A C atom (in C12H35HfN4; bonded to 2 H, N and C; one of 4 alike) of reacted Hf(NEtMe)4 (turned into C12H35HfN4 (with H3 from the slab, on O)) on O-terminated TiN(111) (1 ML of O on the sites of the next N layer, with H on one third of the O atoms) (0.62 nm⁻² coverage) was studied in r²SCAN on r²SCAN+rVV10 geometries (remark: an idealized termination; other products may be lower), where its initial-state Bader charge of C (no core hole) equals 0.29 e and its range (max − min) of C 1s shifts over like atoms in the initial-state approximation equals 0.18 eV.

Within r²SCAN on r²SCAN+rVV10 geometries, a C atom (in C4FeO4; bonded to O and Fe; one of 4 alike) of the adsorbed product of the step Fe(CO)5 → Fe(CO)4* + CO on (101) face of alpha-cristobalite SiO2 carrying 4.9 hydroxyls per square nanometre as single silanols (0.61 nm⁻² coverage) (remark: the product may have lower forms; less sure, as electrons probably drifted into a level that the hole pulls down) is found to have a final-state Bader charge of C, including the core-hole charge of 0.34 e and a screening electrons gained by the adsorbate with the core hole (Bader count, which overstates charge transfer) of 0.11.

A C atom (in CH3; bonded to 3 H, and to Pt of the surface) of the adsorbed product of the step SiMe3* → SiMe2* + Me* (earlier: SiMe3(NMe2) dissociates at its bond to NMe2) on clean Pt(111) surface (0.94 nm⁻² coverage) was studied in r²SCAN on r²SCAN+rVV10 geometries (remark: the program warned about the relaxation's electronic state; the product may have lower forms), where its initial-state Bader charge of C (no core hole) equals -0.12 e, its final-state Bader charge of C, including the core-hole charge equals -1.04 e and its screening electrons gained by the adsorbate with the core hole (Bader count, which overstates charge transfer) equals 0.79.

Within r²SCAN on r²SCAN+rVV10 geometries, a C atom (in a molecule with no bond to the surface; bonded to 3 H and C; one of 4 alike) of intact adsorbed Zr(NEtMe)4 on NH2/NH-terminated β-Si3N4(0001) with 6.0 NH2 nm⁻² and 6.0 NH nm⁻² (0.67 nm⁻² coverage) is found to have an initial-state Bader charge of C (no core hole) of 0.09 e, a final-state Bader charge of C, including the core-hole charge of -1.07 e, a screening electrons gained by the adsorbate with the core hole (Bader count, which overstates charge transfer) of 0.05 and a range (max − min) of C 1s shifts over like atoms in the initial-state approximation of 0.29 eV.

A C atom (in C3H11AlN; bonded to 3 H and N; one of 3 alike) of reacted AlH3(NMe3) (split into C3H11AlN (on Mo) and H (on Mo)) on clean Mo(110) surface (0.89 nm⁻² coverage) was studied in r²SCAN on r²SCAN+rVV10 geometries (remark: other products may be lower), where its initial-state Bader charge of C (no core hole) equals 0.27 e and its range (max − min) of C 1s shifts over like atoms in the initial-state approximation equals 0.05 eV.

The complex formed by a vacant carbon site and a chlorine substitutional on carbon (Va_C–Cl_C) in 4H-carborundum (4H polytype, charge +3, on the C site with 4 Si at 1.89 Å and the C site with 4 Si at 1.88 to 1.90 Å, atom: C with 4 Si at 1.82 to 1.91 Å, 3.1 Å from the defect) was studied in r2SCAN (remark: the vacancy's electrons may be shared out unevenly), where its ground-state partial charge on carbon from Bader analysis equals -2.72 e and its C Bader charge variation ΔQ with respect to the perfect lattice equals 0.01 e.

Within r²SCAN on r²SCAN+rVV10 geometries, a C atom (bonded to 4 C) of intact adsorbed dicobalt hexacarbonyl tert-butylacetylene on hydroxylated m-HfO2(-111) slab with 2.3 singly coordinated and 2.3 bridge-bonded OH groups per nm² of surface (0.76 nm⁻² coverage) (remark: less sure, as electrons probably drifted into a level that the hole pulls down) is found to have a final-state Bader charge of C, including the core-hole charge of -1.01 e and a screening electrons gained by the adsorbate with the core hole (Bader count, which overstates charge transfer) of 0.08.

A C atom (bonded to H and 2 N; C-N 1.33 to 1.35 Å) of intact adsorbed 1,2,4-triazole on OH-terminated m-ZrO2(-111) (4.5 bridging OH nm⁻²) (0.75 nm⁻² coverage) was studied in r²SCAN on r²SCAN+rVV10 geometries, where its initial-state Bader charge of C (no core hole) equals 1.07 e, its final-state Bader charge of C, including the core-hole charge equals -0.20 e and its screening electrons gained by the adsorbate with the core hole (Bader count, which overstates charge transfer) equals 0.13.

A C atom (bonded to 3 H and N; C-N 1.48 Å; one of 2 alike) of intact adsorbed Ta(NMe2)5 on bare NiSi (010) substrate (Pnma axes, b < a, c) (0.44 nm⁻² coverage) was studied in r²SCAN on r²SCAN+rVV10 geometries (remark: the thin slab distorts; the surface is metastable, as it has a lower form; at best metastable, as a reacted form is lower), where its initial-state Bader charge of C (no core hole) equals 0.25 e, its final-state Bader charge of C, including the core-hole charge equals -0.79 e and its screening electrons gained by the adsorbate with the core hole (Bader count, which overstates charge transfer) equals 0.45.

Within r²SCAN on r²SCAN+rVV10 geometries, a C atom (in C16H40N4Ta, which has no bond to the surface; bonded to N and 3 C) of reacted Ta(NtBu)(NEt2)3 (turned into C16H40N4Ta (with H from the slab, with no bond to the surface)) on Ru(0001) with 1 ML of H in fcc sites (0.63 nm⁻² coverage) (remark: other products may be lower) is found to have an initial-state Bader charge of C (no core hole) of 0.47 e.

Within r²SCAN on r²SCAN+rVV10 geometries, a C atom (bonded to H, O and 2 C; C-O 1.42 Å, C-C 1.52 Å) of intact adsorbed Ti(OiPr)4 on clean Cu(111) surface (0.67 nm⁻² coverage) is found to have an initial-state Bader charge of C (no core hole) of 0.53 e.

A C atom (in C8H21N2Si; bonded to 3 H and C; one of 3 alike) of reacted SiH2(NEt2)2 (split into C8H21N2Si (on W) and H (on W)) on clean W(110) surface (0.67 nm⁻² coverage) was studied in r²SCAN on r²SCAN+rVV10 geometries (remark: other products may be lower), where its initial-state Bader charge of C (no core hole) equals 0.01 e and its range (max − min) of C 1s shifts over like atoms in the initial-state approximation equals 0.53 eV.

Within r²SCAN on r²SCAN+rVV10 geometries, a C atom (bonded to 3 H and Si; one of 3 alike) of intact adsorbed SiMe3(NMe2) on bare hexagonal La2O3(0001) (coverage 0.83 per nm²) (remark: a little less sure, as it converged slowly) is found to have a final-state Bader charge of C, including the core-hole charge of -1.43 e and a screening electrons gained by the adsorbate with the core hole (Bader count, which overstates charge transfer) of 0.10.

A C atom (in C8H13Pt; bonded to 3 H and Pt; C-Pt 2.01 Å) of reacted Pt(MeCp)Me3 (split into C8H13Pt (on Ge and Si) and CH3 (on Si)) on clean, dimerized Si0.5Ge0.5(100) with p(2x2) dimer buckling (0.82 nm⁻² coverage) was studied in r²SCAN on r²SCAN+rVV10 geometries (remark: one random arrangement of the alloy; other products may be lower; less sure, as electrons probably drifted into a level that the hole pulls down), where its final-state Bader charge of C, including the core-hole charge equals -1.03 e and its screening electrons gained by the adsorbate with the core hole (Bader count, which overstates charge transfer) equals 0.45.

Within r²SCAN on r²SCAN+rVV10 geometries, a C atom (in C7H9; bonded to H and 2 C, and to Ir of the surface; C-C 1.44 to 1.48 Å, C-surface Ir 2.19 Å; one of 3 alike) of the adsorbed product of the step Ru(EtCp)2 → Ru(EtCp)* + EtCp* on bare Ir(111) (coverage 0.98 per nm²) (remark: the product may have lower forms) is found to have an initial-state Bader charge of C (no core hole) of -0.10 e, a final-state Bader charge of C, including the core-hole charge of -1.15 e, a screening electrons gained by the adsorbate with the core hole (Bader count, which overstates charge transfer) of 0.91 and a range (max − min) of C 1s shifts over like atoms in the initial-state approximation of 0.06 eV.

Within r²SCAN on r²SCAN+rVV10 geometries, a C atom (bonded to 3 H and N) of intact adsorbed MeNH2 on bare α-Al2O3(0001) (coverage 0.73 per nm²) is found to have an initial-state Bader charge of C (no core hole) of 0.26 e, a final-state Bader charge of C, including the core-hole charge of -0.80 e and a screening electrons gained by the adsorbate with the core hole (Bader count, which overstates charge transfer) of 0.09.